Calculations on SnTiO3 (space group P21/m) (biaxially strained by +1.2% in the (010) plane) with r2SCAN+rVV10 yield a calculated smallest direct gap of 2.429 eV.
Calculations on Fr2AgAsCl6 (space group Fm-3m) with MS-B86bl yield a hole mass (harmonic mean over directions) of 0.491 m_e.
With HSE06, we obtain for Ga4Sb3P (space group P-43m) a calculated smallest direct gap of 0.837 eV.
Calculations on CsRbLi2Se2 (space group P4mm) with HSE06 yield a mean electron effective mass of 0.28 m_e.
With HSE06, we obtain for La2PdCu (space group Amm2) a lowest optical phonon at the zone centre (negative if imaginary) of 75.15 cm⁻¹.
With HSE06, we obtain for IrGe (space group P63/mmc) (using the IrSn cell parameters) a density of states within about 0.2 eV of the Fermi level of 0.338 states/eV per atom and a mean Fermi velocity of 9.247 10⁵ m/s.
With LAK, we obtain for La2NCl (space group R-3m) a density of states within about 0.2 eV of the Fermi level of 0.264 states/eV per atom and a mean Fermi velocity of 3.893 10⁵ m/s.
Calculations on Mo2Ru2CN (space group Pm) with r²SCAN yield a phonon-limited resistivity at 300 K of 51.7 μΩ cm.
Calculations on Cu2HgSiS4 (space group I-42m) with HSE06 yield a volume of 19.5 Å³/atom.
With r²SCAN, we obtain for Mg3SnS2Te2 (space group P3m1) (at 6 GPa) a lowest optical phonon at the zone centre (negative if imaginary) of -48.59 cm⁻¹.
Calculations on BeCdSe2 (space group I-42d) with PET-OMAD-S (machine-learned potential) yield a formation energy of -0.67 eV/atom.
With SevenNet-l3i5 (machine-learned potential), we obtain for Mo4Cu3Pt (space group Fmm2) a lowest optical phonon at the zone centre (negative if imaginary) of -46.58 cm⁻¹.